At the ωB97X-D3(BJ) level, the gas-phase formation of W(SiH3)(CH3)5 and CH4 from W(CH3)6 and SiH4 by silylation shows a new W–Si bond length in the first product of 2.51 Å, a Mayer bond order of the first product's new tungsten–silicon bond of 0.98, a net atomic charge of W in the first product by Hirshfeld partitioning of 0.53 e, a H-C distance (new bond, second product) of 1.10 Å and a MBO(H–C) for the new bond in the second product of 1.00.
At the r2SCAN level, a Ga atom (with a share of the trapped electrons; neighbours O at 1.81, 1.96 and 1.99 Å; nearest metal Ga at 2.59 Å; 1.46 Å from the defect) at an O vacancy with one H 2.8 Å away (charge -1; as H on metal; the missing O was bonded to 2 Ga and 1 Zn; the metals nearest to the vacant site are Ga at 1.5 Å, Ga at 1.5 Å, Zn at 2.6 Å, Ga at 3.5 Å and Zn at 3.5 Å) in amorphous Ga-Zn oxide (Ga:Zn = 2:1) (remark: a learned potential made the glass; metals trap two of the electrons) shows a sphere-projected s population difference for the same atom (defective minus defect-free) of 0.08.
At the DLPNO-CCSD(T)/CBS//B3LYP-D4 plus ωB97M-V/SMD solvation with no outer waters and a literature proton hydration energy level, the aqueous-phase conversion of [Ta(HPO4)(OH)4(H2O)]⁻ to [TaO(HPO4)(OH)3(H2O)]²⁻ with release of H⁺ (ligand, in any protonation state: phosphate) (remark: the same calculation in ωB97M-V/SMD missed its lab check; the method's mean absolute error on like measurements is 4.4 log units) shows a −log Ka at 25 °C of 4.3.
According to ωB97X-D3(BJ), gaseous TiCl3(dmae)⁻ (doublet, anion of: trichloro(2-dimethylaminoethoxo)titanium) has a distance from the Ti centre to the nearest ligand Cl atom of 2.350 Å, a longest Ti(center)–Cl(ligand) distance of 2.357 Å, a Ti–O distance of 1.870 Å, a Ti–N distance of 2.385 Å, a smallest angle subtended at titanium by two bonded chlorine atoms of 97 ° and a maximum Cl–Ti–Cl valence angle of 111 °.
According to DD-PBE0 on HSE06 geometries, Si_Al-Si_Al in theta-Al2O3 (charge +1, spin 1/2, on the Al site with 4 O at a mean 1.77 Å and the Al site with 4 O at a mean 1.77 Å, about Cs symmetry, nucleus: O with 1 Si at 1.67 Å and 2 Al at 1.92 Å, 1.67 Å from the atom with the most spin, mean of 2 alike) (remark: this charge is never the stable one) has an isotropic hyperfine interaction with the oxygen-17 nucleus of -70.1 MHz, an anisotropic part b of the ¹⁷O hyperfine interaction (A∥ = a_iso + 2b) of -7.33 MHz and a ∫(ρ↑ − ρ↓) dV over the atom's Voronoi cell of 0.057 electrons.
According to harmonic transition-state theory on r²SCAN+rVV10//rev-vdW-DF2, the reaction Ru(C6H6)(tmm)* → Ru(CH2C(CH)CH2)(C6H6)* + H* on Ru(0001) precovered with 7.5 CO per nm² (1.59 nm² cell, tmm: trimethylenemethane) (remark: the same calculation in rev-vdW-DF2 missed its lab check on clean surfaces' barriers; any barrier to entering the layer is left out; may be too fast, as any rise to the separated fragments isn't counted) has a log10 of the reactive sticking coefficient at 300 °C, neglecting site blocking by the layer of 0.0.
According to HSE06, Nb_Hf-Si_Hf in monoclinic HfO2 in P2_1/c (charge -2, spin 1/2, about C1 symmetry, nucleus: O with 1 Si at 1.70 Å and 2 Hf at 2.11 to 2.15 Å, 4.55 Å from the atom with the most spin) (remark: may be spin-contaminated) has an isotropic hyperfine interaction with the oxygen-17 nucleus of 29.7 MHz, an anisotropic part b of the ¹⁷O hyperfine interaction (A∥ = a_iso + 2b) of 7.76 MHz, an oxygen-17 quadrupole coupling constant (QCC) of 2.51 MHz, an asymmetry parameter of the electric-field-gradient (EFG) tensor of 0.75, a ∫(ρ↑ − ρ↓) dV over the atom's Voronoi cell of -0.043 electrons and a spin-up minus spin-down s occupation in the atom's PAW sphere of -0.003 electrons.
According to optB88-vdW//rev-vdW-DF2, the reaction Ni(acac)* + H* → Ni* + Hacac* on Al-terminated NiAl(100) (Hacac: acetylacetone (enol), acac: acetylacetonate) (remark: this method puts whole depositions too far uphill) has a ΔE_rxn (species adsorbed separately) of 0.49 eV.
At the r2SCAN level, Mo-for-Al substitution at the Σ5 (310)[001] STGB of θ-CuAl2 (solute concentration at the boundary of 1 atom/0.91 nm²) (remark: not checked against measurements) shows an impurity segregation energy at the most favourable site with respect to a substitutional lattice site in bulk CuAl2 (negative = exothermic) of -0.56 eV.
According to r²SCAN+rVV10, the reaction AsH2C(CH3)3(g) + CH3* → AsHC(CH3)3* + CH4(g) (exchange with a surface group; the molecule's H atom bonds to the surface group's C atom, and the rest of the molecule stays on the surface) at a surface Ga atom on otherwise clean GaP(001)-(2×4) with mixed dimers (with H bonded to a neighboring P, cell area 2.36 nm²) (remark: its k-points omit Γ, so the gap may be too wide) has a highest occupied level of the slab relative to the vacuum level before the reaction of -4.82 eV, an E_LUMO of the slab vs. vacuum (before the step) of -3.35 eV and an energy of the slab's highest occupied state with respect to vacuum after reaction and desorption of any gaseous byproduct of -4.78 eV.
At the LDA on PBEsol geometries level, randomly placed interstitial C atoms in NiSi in Pnma (6.2 per 100 lattice sites, begun on the site that a DFT search chose) (remark: the interstitials may not be on their most stable site; a cell changed shape, which a film might not allow; not fully relaxed) shows a ΔE per interstitial when the relaxation is started instead from the site chosen by a machine-learned potential of 0.07 eV.
At the LDA level, polar orthorhombic (Pca21) ZrO2 with La on 6.25% of the cation sites and Nb on 6.25% of the cation sites ((001) film, in-plane biaxial strain 0%, a single quasi-random Zr28La2Nb2O64 configuration, best (lowest) unconstrained path found for reversing P in 32 f.u.) (remark: not checked against measurements) shows an energy barrier for polarization reversal of 15.7 meV per formula unit.